First-principles data

According to PBEsol, the band of the antisymmetric Si-O stretch of O bonded to two Si (one mode per cell) at the reacting site after the step O-H* + SiMe3(OMe) → O-SiMe2(OMe)* + CH4 on OH-terminated α-cristobalite SiO2(101) with 4.9 single Si-OH groups per nm² (1.6 nm² per periodic cell) (remark: not checked against measurements; the product may have lower forms) has an IR band intensity per simulation cell (electric field along the surface normal) of 320 km/mol.